Calculated properties

r2SCAN predicts that tetragonal rutile VO2 has a largest atomic moment of 0.89 μB, a magnetisation of 0.40 T and a lead of parallel spins over the best other order of 20 meV per magnetic atom.
r2SCAN predicts that AcCo2P2 in I4/mmm (remark: the magnetic order is undecided) has a largest atomic moment of 0.70 μB, a magnetisation of 0.00 T, a size of the spin polarisation at Fermi level of 0.0 % and a lead of parallel spins over the best other order of -1 meV per magnetic atom.
r2SCAN gives CeCo2GeSi in I4mm a largest atomic moment of 0.88 μB, a magnetisation of 0.10 T and a size of the spin polarisation at Fermi level of 5 %.
r2SCAN+rVV10 gives Ni2ZrTe4 in P-3m1 a largest atomic moment of 0.47 μB, a magnetisation of 0.00 T, a size of the spin polarisation at Fermi level of 0.0 % and a lead of parallel spins over the best other order of -10.5 meV per magnetic atom.
PBE gives VCo in P4/mmm a largest atomic moment of 0.23 μB, a magnetisation of 0.00 T, a size of the spin polarisation at Fermi level of 0.0 % and a lead of parallel spins over the best other order of -1 meV per magnetic atom.
r2SCAN predicts that Cs6Gd4O9 in P-3 has a largest atomic moment of 6.86 μB, a magnetisation of 0.00 T and a lead of parallel spins over the best other order of -4 meV per magnetic atom.
r2SCAN gives Cs5GdO4 in I-4 (remark: the magnetic order is undecided) a largest atomic moment of 6.81 μB, a magnetisation of 0.24 T and a lead of parallel spins over the best other order of 0.0 meV per magnetic atom.
r2SCAN gives Mn3InC in Pm-3m (remark: the magnetic order is undecided) a largest atomic moment of 3.19 μB, a magnetisation of 0.00 T, a size of the spin polarisation at Fermi level of 0.0 % and a lead of parallel spins over the best other order of -1 meV per magnetic atom.